DFT results

ethanedinitrile (Pbca, #61), at 0.5 GPa | r²SCAN+D3(BJ) | hole eff. mass (directional harmonic avg.): 2.699 mₑ
Ca₄H₆BrCl (C2/m, #12), -1.5% uniaxial strain along [010] | r²SCAN (remark: doubtful) | electron effective mass m*: 0.69 mₑ
AuSbAs (P213), at 4 GPa | GGA-PBEsol (remark: doubtful) | refractive index at a wavelength of 589 nm: 3.876 | extinction coefficient k at 589 nm: 3.909
Fe₂GaC (P6̄m2, #187), -1% biaxial strain in the (10-10) plane | HSE06 | magnetization M: 0.00 μB per atom